compound  space group  theory  electron effective mass [m_e]
Ag4In2SbAsSe8  Cm  r²SCAN  0.50